Computed values

Compound & Case & Functional & Remark & Ir Bader charge (ground state) [e] & Ir Bader charge (core-hole state, incl. hole charge) [e] \\
\hline
Ir(111)-(2×2)-O (θ = 1/4, fcc sites) & surface Ir atom (bonded to H and 9 Ir; 1.2 Å below the adsorbate-free surface's top heavy atom; one of 2 alike) beside intact adsorbed Ta(NMe2)5, coverage 0.98 per nm² & r²SCAN on r²SCAN+rVV10 geometries & at best metastable, as a reacted form is lower & -0.04 & -0.20 \\